Simulation summary

With r2SCAN, we obtain for the strontium tungsten nickel phosphide SrWNiP2 (space group I-4m2, No. 119) a states at the Fermi level per eV per atom of its element (Sr 4d) of 0.24, a states at the Fermi level per eV per atom of its element (W 5d) of 1.06, a states at the Fermi level per eV per atom of its element (Ni 3d) of 0.33 and a states at the Fermi level per eV per atom of its element (P 3p) of 0.15.